Relaxed structures from a DFT study of the reaction SiH3N(CH3)2* → SiH2N(CH3)2* + H* on Si-terminated NiSi2(111) precovered with 7.8 CO per nm²

They can include metastable forms and reference structures, such as a clean host or a free molecule. Learned potentials proposed many of the starting structures, and made any amorphous part.

A slab (C9Ni36O9Si72), relaxed in rev-vdW-DF2 with the first 54 atoms held:
126
Lattice="11.5344 0 0 -5.7672 9.9891 0 0 0 27.5" pbc="T T F"
Si 0 2.22 6
Si 3.845 2.22 6
Si 7.69 2.22 6
Si -1.922 5.55 6
Si 1.922 5.55 6
Si 5.767 5.55 6
Si -3.845 8.879 6
Si 0 8.879 6
Si 3.845 8.879 6
Ni 1.922 1.11 6.785
Ni 5.767 1.11 6.785
Ni 9.612 1.11 6.785
Ni 0 4.44 6.785
Ni 3.845 4.44 6.785
Ni 7.69 4.44 6.785
Ni -1.922 7.769 6.785
Ni 1.922 7.769 6.785
Ni 5.767 7.769 6.785
Si 0 0 7.57
Si 3.845 0 7.57
Si 7.69 0 7.57
Si -1.922 3.33 7.57
Si 1.922 3.33 7.57
Si 5.767 3.33 7.57
Si -3.845 6.659 7.57
Si 0 6.659 7.57
Si 3.845 6.659 7.57
Si 1.922 1.11 9.139
Si 5.767 1.11 9.139
Si 9.612 1.11 9.139
Si 0 4.44 9.139
Si 3.845 4.44 9.139
Si 7.69 4.44 9.139
Si -1.922 7.769 9.139
Si 1.922 7.769 9.139
Si 5.767 7.769 9.139
Ni 0 0 9.924
Ni 3.845 0 9.924
Ni 7.69 0 9.924
Ni -1.922 3.33 9.924
Ni 1.922 3.33 9.924
Ni 5.767 3.33 9.924
Ni -3.845 6.659 9.924
Ni 0 6.659 9.924
Ni 3.845 6.659 9.924
Si 0 2.22 10.709
Si 3.845 2.22 10.709
Si 7.69 2.22 10.709
Si -1.922 5.55 10.709
Si 1.922 5.55 10.709
Si 5.767 5.55 10.709
Si -3.845 8.879 10.709
Si 0 8.879 10.709
Si 3.845 8.879 10.709
Si 0.012 0.004 12.285
Si -1.897 3.303 12.288
Si 1.966 3.286 12.289
Si 5.811 3.334 12.278
Si 0.025 6.635 12.274
Si 3.845 6.649 12.273
Si -3.829 6.662 12.269
Si -1.894 9.98 12.276
Si 1.956 9.974 12.275
Ni -1.906 5.532 13.024
Ni 5.778 5.581 13.05
Ni -3.833 8.879 13.046
Ni 0.022 8.87 13.037
Ni 0.02 2.223 13.12
Ni 3.926 2.194 13.065
Ni 7.717 2.189 13.083
Ni 1.924 5.497 13.075
Ni 3.872 8.863 13.073
Si 1.965 1.105 13.825
Si 3.886 4.432 13.823
Si 7.691 4.434 13.794
Si 1.941 7.739 13.793
Si -1.908 7.767 13.799
Si 5.835 1.069 13.917
Si 9.638 1.084 13.938
Si 0.009 4.436 13.915
Si 5.798 7.785 13.904
Si -1.883 5.531 15.335
Si 4.025 2.204 15.409
Si 1.984 5.454 15.435
Si 5.806 5.671 15.418
Si -3.8 8.849 15.423
Si 0.043 8.841 15.41
Si 0.034 2.264 15.498
Si 7.748 2.258 15.454
Si 3.874 8.808 15.459
Ni 2.038 1.129 16.1
Ni 3.937 4.419 16.135
Ni 7.694 4.475 16.08
Ni -1.891 7.736 16.104
Ni 1.944 7.675 16.078
Ni 9.644 1.064 16.308
Ni 5.866 1.025 16.363
Ni -0.007 4.457 16.375
Ni 5.808 7.834 16.365
Si 0.102 0.063 16.862
Si 2.114 3.272 16.893
Si 0.03 6.7 16.881
Si 2.001 9.847 16.879
Si -1.896 9.936 16.873
Si 5.837 3.485 16.951
Si 3.839 6.613 16.998
Si -3.479 6.493 17.197
Si -2.01 3.93 17.347
C 9.491 2.082 18.009
C 5.894 1.966 18.12
C 0.828 3.932 18.139
C 6.524 7.345 18.114
C 0.502 0.376 18.639
C -2.628 5.328 18.651
C -0.04 6.966 18.697
C 2.077 9.363 18.669
C -2.027 9.643 18.683
O 9.36 1.762 19.152
O 5.924 1.679 19.27
O 0.559 3.997 19.29
O 6.268 7.4 19.27
O 0.693 0.554 19.761
O -2.842 5.291 19.82
O -0.071 7.113 19.842
O 2.1 9.095 19.788
O -2.131 9.469 19.82
